According to r²SCAN+rVV10, the ligand transfer F* + Si(CH3)3(NMe2) → NMe2* + SiF(CH3)3, which hands NMe2 to the added Zr atom (originally bonded to 6 F) on β-ZrF$_4$(100) with one added ZrF$_4$ unit (1.54 nm² cell) has a nitrogen-zirconium distance in the transition-state geometry, for the bond that forms of 2.10 angstrom, a silicon-fluorine distance in the transition-state geometry, for the bond that forms of 1.81 angstrom, a silicon-nitrogen distance in the transition-state geometry, for the bond that breaks of 2.51 angstrom, a fluorine-zirconium distance in the transition-state geometry, for the bond that breaks of 2.11 angstrom and a lower bound on the magnitude of the transition-state imaginary frequency of 172 cm^-1.